Computed values

According to r2SCAN+U, Mn2Li2OF6 (No. 2) has an E_f of -2.81 eV atom⁻¹. At the r2SCAN+U level, MnMgTeO6 (No. 149) shows a splitting between the top valence band and the next same-spin band of 0.16 eV. At the r2SCAN meta-GGA level, Cs2NaMnC6N6 (No. 14) shows a cell volume per atom of 20.0 A^3/atom. At the r2SCAN meta-GGA level, PdSrBaSi3 (No. 69) shows an absolute value of eQV_zz/h at the strontium nucleus of 23.5 MHz, a highest nuclear quadrupole resonance frequency of strontium of 3.92 MHz, a zz component of the Pd electric-field-gradient tensor in its principal axis system of 16.6 ×10²¹ V/m², a palladium electric field gradient (EFG) asymmetry parameter of 0.06, an absolute value of eQV_zz/h at the palladium nucleus of 266 MHz and a highest nuclear quadrupole resonance frequency of palladium of 79.6 MHz. According to r2SCAN meta-GGA, GaPt2SrGe (No. 129) has a reflectivity (450 nm) of 49 %, a reflectivity (550 nm) of 67 %, a reflectivity (633 nm) of 68 % and a reflectivity (650 nm) of 69 %. According to r2SCAN+rVV10, C12H12N2O3S (No. 2) has an elastic constant C45 of 0.2 GPa, an elastic constant C46 of 0.7 GPa and an elastic constant C56 of -2.9 GPa. According to r2SCAN meta-GGA, GaAuV6 (No. 200) has an ε2^inter(0.5 eV) of 74, an ε2^inter(0.75 eV) of 58, an ε2^inter(1 eV) of 47, an ε2^inter(1.25 eV) of 42, an ε2^inter(1.5 eV) of 40 and an ε2^inter(2 eV) of 28. At the r2SCAN meta-GGA level, GaBiCa2O6 (No. 14) shows a zz component of the Ca electric-field-gradient tensor in its principal axis system of -2.68 ×10²¹ V/m², a calcium electric field gradient (EFG) asymmetry parameter of 0.23, an absolute value of eQV_zz/h at the calcium nucleus of 2.64 MHz, a highest nuclear quadrupole resonance frequency of calcium of 0.562 MHz, a zz component of the Bi electric-field-gradient tensor in its principal axis system of -4.81 ×10²¹ V/m² and a bismuth electric field gradient (EFG) asymmetry parameter of 0.87. According to r2SCAN+rVV10, K2U2VSe6 (C2/m) has a hole eff. mass (a direction) of 1.0 m_0, a hole effective mass along [010] of 1.9 m_0 and a hole effective mass mh* normal to the (001) plane of 45 m_0. According to r2SCAN meta-GGA, AgEu2Si3 (No. 70) has an occupation n_3p per Si atom of 3.0 and a DOS-weighted average of E − EF over occupied Si 3p states of -3.08 eV. At the r2SCAN meta-GGA level, Zn5Ni6Y3 (No. 71) shows an unscreened free-carrier plasma energy ħω_p of 3.55 eV, a minimum unscreened plasma energy over polarizations of 3.12 eV, an energy of the lowest-lying plasmon of 13.54 eV, a plasmonic figure of merit −ε′/ε″ at 633 nm of 0.30, a solar absorptance of an opaque sample of 36 % and a light transmittance τv of a 10 nm layer of 25 %. According to r2SCAN meta-GGA, Ga4InMg (No. 216) has a calculated electronic band gap of 0.00 eV.